{"compound": "PbNbTe6", "space_group": "C2/m", "method": "r2SCAN+rVV10", "cell volume per atom [Å³ per atom]": 31.2}
{"compound": "Co9Ge4B2", "space_group": "I-42m", "system": "N_i center", "method": "r2SCAN", "binding energy for single-N insertion [eV]": -1.61, "effective volume of one added nitrogen atom [Å³]": 10.0, "ΔM_tot of the cell on adding one N atom [μB]": 0.80}
{"compound": "Ga11WSe30", "space_group": "P1", "method": "r2SCAN+rVV10", "cell volume per atom [Å³ per atom]": 25.6}
{"compound": "chalcopyrite magnesium silicon arsenide(110) slab", "method": "the study of adsorption in HSE06 (starting from r2SCAN+rVV10's structures)", "adsorption energy E_ads of C at the HSE06 level [eV]": 3.33}
{"compound": "Fe2Pt5(101) slab", "space_group": "C2/c", "method": "r2SCAN", "surface energy σ [J/m²]": 1.82}
{"compound": "LaFeSi(001) slab", "space_group": "P4/nmm", "method": "RPBE", "N adsorption energy (RPBE) [eV]": -0.81}
{"compound": "RhAsTe", "space_group": "P213", "method": "DD-RSH-CAM with spin-orbit coupling", "theoretical excess of the smallest direct bandgap over the fundamental bandgap at the DD-RSH-CAM level [eV]": 0.39}
{"compound": "ScPt2In7(103) slab", "space_group": "I4/mmm", "method": "r2SCAN", "surface energy σ [J/m²]": 0.87}
{"compound": "Gd2W2O9", "space_group": "P21/c", "method": "HSE06", "theoretical minimum direct band gap [eV]": 4.74}
{"compound": "Zr2Nb2C3", "space_group": "C2/m", "system": "(31-1) surface", "method": "r2SCAN", "fluorine adsorption energy calculated with the r²SCAN functional [eV]": -2.359}
{"compound": "LiFe6Ga6", "space_group": "Immm", "method": "r2SCAN", "net spin moment [μ_B/atom]": 0.00}
{"compound": "RaCaO2", "space_group": "Pnma", "method": "r2SCAN", "shear modulus of elasticity [GPa]": 37, "Young modulus [GPa]": 95}